Simulation summary

According to DFT-PBE, AgMoO3 in Pm-3m (remark: doubtful) has a near-Fermi-level density of states (DOS, window half-width ≈ 0.2 eV) of 0.237 states/eV per atom. According to WC, Hg2Ga in P-62m (on the lattice of Ag2Ga) has a near-Fermi-level density of states (DOS, window half-width ≈ 0.2 eV) of 0.331 states/eV per atom.